Calculations on zircon-type samarium vanadate (at 300 kelvin) with r2SCAN yield a median free path (heat carriers) of 44 nm, a median speed (heat carriers) of 3.4 km/s and a median lifetime (heat carriers) of 12 ps.